DFT results

Within LC-ωPBE-D3(BJ)/SMD//B3LYP-D4, aqueous-phase H$_3$PO$_4$ attack cleaving the Zr–N linkage of the Zr(OH)$_3$-NH$_2$ cluster representing an oxidized zirconium nitride surface (plus 3 explicit H2O, etchant conc. 1 M, route beginning with attachment of the incoming group to the metal) (remark: this method missed its lab check; includes the metal's uptake of water; the metal may hold too few waters) is found to have a Gibbs free energy change from the separated reactants to the product complex at 25 °C of -163.4 kJ mol⁻¹.
the aqueous Ga(OH)$_2$(H$_2$O)-SbH$_2$ + HF reaction (Ga–Sb cleavage, GaSb cluster model) (plus 3 explicit H2O, etchant conc. 1 M, route beginning with attachment of the incoming group to the metal) was studied in ωB97M-V/C-PCM//B3LYP-D4 (remark: this method missed its lab check; includes the metal's uptake of water; the metal may hold too few waters), where its Gibbs free energy change from the separated reactants to the product complex at 25 °C equals 6.5 kJ mol⁻¹.
the aqueous cleavage of the B-O bond of B(OH)2-OSi(OH)3 (a cluster model of borosilicate glass) by HF with H3PO4 (associative reaction path, 1 M etchant as a preformed complex, 3 added explicit waters) was studied in LC-ωPBE-D3(BJ)/SMD//B3LYP-D4 (remark: this method missed its lab check), where its Gibbs free energy change from the separated reactants to the product complex at 25 °C equals 16.0 kJ mol⁻¹.
the aqueous cleavage of the Si-N bond of Si(NH2)2(OH)-NHSiH3 (a cluster model of silicon nitride) by F⁻ (3 further explicit waters, etchant at 1 mol/L, associative path) was studied in LC-ωPBE-D3(BJ)/SMD//B3LYP-D4 (remark: this method missed its lab check), where its Gibbs free energy change from the separated reactants to the product complex at 25 °C equals 20.8 kJ mol⁻¹.
the aqueous cleavage of the Si-N bond of Si(OSiH3)2(NH2)-NHSiH3 (a cluster model of silicon oxynitride) by OH⁻ (3 further explicit waters, etchant at 1 mol/L, associative path) was studied in LC-ωPBE-D3(BJ)/SMD//B3LYP-D4 (remark: this method missed its lab check), where its Gibbs free energy change from the separated reactants to the product complex at 25 °C equals -10.9 kJ mol⁻¹.
Si–Ge bond cleavage in SiH$_2$(GeH$_3$)-GeH$_3$ (a cluster model of SiGe) by F⁻ in aqueous solution (plus 3 explicit H2O, etchant conc. 1 M, proceeding associatively) was studied in PBE0-D3(BJ)/SMD//B3LYP-D4 (remark: this method missed its lab check), where its Gibbs free energy change from the separated reactants to the product complex at 25 °C equals 6.7 kJ mol⁻¹.
the aqueous-phase reaction of H$_2$O$_2$ with the hafnium silicate model cluster HfF$_3$–OSi(OH)$_3$ that breaks the Hf–O bond but preserves the O–O bond (plus 3 explicit H2O, etchant conc. 1 M, route beginning with attachment of the incoming group to the metal) was studied in PBE0-D3(BJ)/SMD//B3LYP-D4 (remark: this method missed its lab check; includes the metal's uptake of water; the metal may hold too few waters; forms with a further bridge, which can be much lower, were left out), where its Gibbs free energy change from the separated reactants to the product complex at 25 °C equals -52.4 kJ mol⁻¹.
H$_3$PO$_4$-mediated Si–N bond cleavage in the Si(NHSiH$_3$)$_2$(NH$_2$)-NHSiH$_3$ cluster model of SiN_x in water (plus 3 explicit H2O, etchant conc. 1 M, proceeding associatively) was studied in ωB97M-V/SMD//B3LYP-D4 (remark: this method missed its lab check), where its Gibbs free energy change from the separated reactants to the product complex at 25 °C equals -55.1 kJ mol⁻¹.
Within r2SCAN-D4/SMD//B3LYP-D4, the aqueous cleavage of the Si-O bond of Si(OH)2-O in the ring Si(OH)2O(Si(OH)2O)3 (a cluster model of SiO2) by water (3 further explicit waters, in pure water, associative path) (remark: this method missed its lab check) is found to have a Gibbs free energy change from the separated reactants to the product complex at 25 °C of -2.8 kJ mol⁻¹.
F⁻-promoted aqueous Si-Si hydrolysis in Si(SiH$_3$)(OH)$_2$-SiH$_3$ (Si cluster model) (plus 3 explicit H2O, etchant conc. 1 M, proceeding associatively) was studied in ωB97M-V/SMD//B3LYP-D4 (remark: this method missed its lab check), where its Gibbs free energy change from the separated reactants to the product complex at 25 °C equals -103.4 kJ mol⁻¹.
the aqueous cleavage of the Si-O bond of SiF3-OSi(CH3)3 (a cluster model of a silylated oxide or low-k film) by HF (plus 3 explicit H2O, etchant conc. 1 M, proceeding associatively) was studied in ωB97M-V/SMD//B3LYP-D4 (remark: this method missed its lab check), where its Gibbs free energy change from the separated reactants to the product complex at 25 °C equals 18.4 kJ mol⁻¹.
Within LC-ωPBE-D3(BJ)/SMD//B3LYP-D4, the aqueous cleavage of the Si-O bond of Si(OH)2F-OSiH3 (a cluster model of SiO2) by water (helped by NH4⁺) (plus 3 explicit H2O, etchant conc. 1 M, proceeding associatively) (remark: this method missed its lab check) is found to have a Gibbs free energy change from the separated reactants to the product complex at 25 °C of 34.9 kJ mol⁻¹.
H$_3$PO$_4$-mediated Si–N bond cleavage in the Si(NH$_2$)$_2$F-NHSiH$_3$ cluster model of SiN_x in water (no further explicit waters, etchant at 1 mol/L, associative path) was studied in ωB97M-V/SMD//B3LYP-D4 (remark: this method missed its lab check), where its Gibbs free energy change from the separated reactants to the product complex at 25 °C equals -59.6 kJ mol⁻¹.
the aqueous cleavage of the Y-O bond of Y(OH)2(H2O)-OY(OH)2(H2O) (a cluster model of Y2O3) by HF2⁻ (3 further explicit waters, etchant at 1 mol/L, a path on which the metal first binds the new group) was studied in r2SCAN-D4/SMD//B3LYP-D4 (remark: this method missed its lab check; includes the metal's uptake of water; the metal may hold too few waters; forms with a further bridge, which can be much lower, were left out), where its Gibbs free energy change from the separated reactants to the product complex at 25 °C equals -102.8 kJ mol⁻¹.
Within PBE0-D3(BJ)/SMD//B3LYP-D4, neutral aqueous hydrolysis of GeCl(OH)$_2$–OGeH$_3$ (a cluster mimicking GeO$_2$) at the Ge–O bond (3 additional explicit water molecules, pure water, associative mechanism) (remark: this method missed its lab check) is found to have a Gibbs free energy change from the separated reactants to the product complex at 25 °C of 10.2 kJ mol⁻¹.
Within r2SCAN-D4/SMD//B3LYP-D4, corner-site Si–N bond hydrolysis of SiF-NH in the Si$_4$(NH)$_6$ cage (cluster representing silicon nitride, H substituents on the other corners, water as solvent, H$_3$PO$_4$ as promoter) (plus 3 explicit H2O, etchant conc. 1 M, proceeding associatively) (remark: this method missed its lab check) is found to have a Gibbs free energy change from the separated reactants to the product complex at 25 °C of -131.6 kJ mol⁻¹.
HF$_2$⁻ attack on a Ga(OH)$_2$(H$_2$O)-NHGa(OH)$_2$(H$_2$O) cluster representing GaN with Ga–N bond rupture in aqueous medium (plus 3 explicit H2O, etchant conc. 1 M, route beginning with attachment of the incoming group to the metal) was studied in LC-ωPBE-D3(BJ)/SMD//B3LYP-D4 (remark: this method missed its lab check; includes the metal's uptake of water; the metal may hold too few waters; forms with a further bridge, which can be much lower, were left out), where its Gibbs free energy change from the separated reactants to the product complex at 25 °C equals -25.2 kJ mol⁻¹.
the breaking of the Ti-O bond in a cluster model of TiO$_2$, Ti(OH)$_3$-OTi(OH)$_3$, by HF with H$_3$O⁺ participation in the aqueous phase (1 M pre-complexed etchant, +3 explicit H2O, new metal-ligand bond forms first) was studied in PBE0-D3(BJ)/SMD//B3LYP-D4 (remark: this method missed its lab check; includes the metal's uptake of water; the metal may hold too few waters; forms with a further bridge, which can be much lower, were left out), where its Gibbs free energy change from the separated reactants to the product complex at 25 °C equals -17.6 kJ mol⁻¹.
the oxidation of the Ge–Si bond in Ge(OSiH$_3$)$_3$-SiH$_3$ (a cluster model of SiGe beneath its native oxide) by HO$_2$⁻ in aqueous solution (microsolvated by 3 additional H2O, c(etchant) = 1 mol/L, oxidation in multiple steps) was studied in LC-ωPBE-D3(BJ)/SMD//B3LYP-D4 (remark: this method missed its lab check), where its Gibbs free energy change from the separated reactants to the product complex at 25 °C equals -466.2 kJ mol⁻¹.
OH⁻ attack on a SiH(GeH$_3$)(OH)-GeH$_3$ cluster representing SiGe with Si–Ge bond rupture in aqueous medium (plus 3 explicit H2O, etchant conc. 1 M, proceeding associatively) was studied in PBE0-D3(BJ)/SMD//B3LYP-D4 (remark: this method missed its lab check), where its Gibbs free energy change from the separated reactants to the product complex at 25 °C equals -75.4 kJ mol⁻¹.
aqueous hydrolysis of the silicon–nitrogen bond by H2O in silicon nitride modeled as the Si(NH$_2$)$_3$-NHSi(NH$_2$)$_3$ cluster (3 additional explicit water molecules, pure water, associative mechanism) was studied in LC-ωPBE-D3(BJ)/SMD//B3LYP-D4 (remark: this method missed its lab check), where its Gibbs free energy change from the separated reactants to the product complex at 25 °C equals -53.2 kJ mol⁻¹.
Within r2SCAN-D4/SMD//B3LYP-D4, Ge–Si bond oxidation in Ge(OH)$_2$F-SiH$_3$ (SiGe cluster model) by aqueous H$_2$O$_2$ (microsolvated by 3 additional H2O, c(etchant) = 1 mol/L, oxidation in multiple steps) (remark: this method missed its lab check) is found to have a Gibbs free energy change from the separated reactants to the product complex at 25 °C of -417.1 kJ mol⁻¹.
the aqueous GaCl$_2$(H$_2$O)-SbH$_2$ + HF reaction (Ga–Sb cleavage, GaSb cluster model) (plus 3 explicit H2O, etchant conc. 1 M, route beginning with attachment of the incoming group to the metal) was studied in ωB97M-V/C-PCM//B3LYP-D4 (remark: this method missed its lab check; includes the metal's uptake of water; the metal may hold too few waters), where its Gibbs free energy change from the separated reactants to the product complex at 25 °C equals -1.4 kJ mol⁻¹.
Within PBE0-D3(BJ)/SMD//B3LYP-D4, the Mo–O bond-breaking reaction of the MoO$_3$ model cluster MoO$_2$(OH)-OMoO$_2$OH with AcOH in water (plus 3 explicit H2O, etchant conc. 1 M, route beginning with attachment of the incoming group to the metal) (remark: this method missed its lab check; includes the metal's uptake of water; the metal may hold too few waters; forms with a further bridge, which can be much lower, were left out) is found to have a Gibbs free energy change from the separated reactants to the product complex at 25 °C of 33.1 kJ mol⁻¹.
H$_2$PO$_4$⁻-assisted hydrolysis of the Si–O bond in SiF$_3$-OSiH$_3$ (SiO$_2$ cluster model) in aqueous solution (plus 3 explicit H2O, etchant conc. 1 M, proceeding associatively) was studied in ωB97M-V/C-PCM//B3LYP-D4 (remark: this method missed its lab check), where its Gibbs free energy change from the separated reactants to the product complex at 25 °C equals 11.5 kJ mol⁻¹.
the aqueous cleavage of the Si-O bond of Si(OH)3-OB(OH)2 (a cluster model of borosilicate glass) by water (helped by H3PO4) (3 further explicit waters, etchant at 1 mol/L, associative path) was studied in ωB97M-V/C-PCM//B3LYP-D4 (remark: this method missed its lab check), where its Gibbs free energy change from the separated reactants to the product complex at 25 °C equals 34.5 kJ mol⁻¹.
Within r2SCAN-D4/SMD//B3LYP-D4, the aqueous cleavage of the Si-Si bond of SiH-Si at a corner of a ten-atom cage cut from silicon and capped with H, as on a (111) face (a cluster model of silicon) by F⁻ (3 further explicit waters, etchant at 1 mol/L, associative path) (remark: this method missed its lab check) is found to have a Gibbs free energy change from the separated reactants to the product complex at 25 °C of 8.4 kJ mol⁻¹.
Within ωB97M-V/SMD//B3LYP-D4, the reaction of NH$_2$OH, via its O atom, with the GeO$_2$ cluster model Ge(OH)$_3$-OGe(OH)$_3$ that breaks the Ge–O bond in aqueous solution (plus 3 explicit H2O, etchant conc. 1 M, proceeding associatively) (remark: this method missed its lab check) is found to have a Gibbs free energy change from the separated reactants to the product complex at 25 °C of 18.3 kJ mol⁻¹.
Within ωB97M-V/C-PCM//B3LYP-D4, the aqueous cleavage of the Ge-Si bond of Ge(SiH3)(OH)2-SiH3 (a cluster model of SiGe) by F⁻ (2 further explicit waters, etchant at 1 mol/L, associative path) (remark: this method missed its lab check) is found to have a Gibbs free energy change from the separated reactants to the product complex at 25 °C of -18.4 kJ mol⁻¹.
the cleavage of the Si–Si bond in the Si cluster model Si(OH)$_3$-SiH$_3$ by aqueous F⁻ (plus 3 explicit H2O, etchant conc. 1 M, proceeding associatively) was studied in LC-ωPBE-D3(BJ)/SMD//B3LYP-D4 (remark: this method missed its lab check), where its Gibbs free energy change from the separated reactants to the product complex at 25 °C equals -69.7 kJ mol⁻¹.
Si–Sn bond cleavage in SiF$_3$-SnH$_3$ (a cluster model of SiGeSn) by F⁻ in aqueous solution (plus 3 explicit H2O, etchant conc. 1 M, proceeding associatively) was studied in PBE0-D3(BJ)/SMD//B3LYP-D4 (remark: this method missed its lab check), where its Gibbs free energy change from the separated reactants to the product complex at 25 °C equals -94.6 kJ mol⁻¹.
HF$_2$⁻ attack on a SiH$_3$-SnH$_3$ cluster representing SiGeSn with Si–Sn bond rupture in aqueous medium (plus 3 explicit H2O, etchant conc. 1 M, proceeding associatively) was studied in r2SCAN-D4/SMD//B3LYP-D4 (remark: this method missed its lab check), where its Gibbs free energy change from the separated reactants to the product complex at 25 °C equals -44.5 kJ mol⁻¹.